bare C54-TiSi2(001), surface Ti atom (bonded to 8 Si, and to F of the adsorbate; level with the adsorbate-free surface's top heavy atom) beside intact adsorbed hexafluoroacetylacetone (enol), coverage 0.64 per nm² / r2SCAN on r2SCAN+rVV10 geometries (remark: the thin slab distorts; the surface is metastable, as it has a lower form) / ground-state QTAIM charge of Ti: 1.28 e / Bader charge on core-ionised Ti, counting the hole's positive charge: 0.88 e
bare (100) face of TiN, surface Ti atom (bonded to 4 N, and to N of the adsorbate; 0.2 Å below the adsorbate-free surface's top heavy atom; one of 2 alike) beside adsorbed atomic N, at a coverage of 0.86/nm² / r2SCAN on r2SCAN+rVV10 geometries (remark: a bond of the surface opens) / ground-state QTAIM charge of Ti: 1.80 e / Bader charge on core-ionised Ti, counting the hole's positive charge: 1.43 e
bare rutile-phase TiO2 (110) substrate, surface Ti atom (bonded to 6 O; 1.1 Å below the surface's top heavy atom; one of 6 alike) / r2SCAN on r2SCAN+rVV10 geometries / ground-state QTAIM charge of Ti: 2.29 e / Bader charge on core-ionised Ti, counting the hole's positive charge: 2.10 e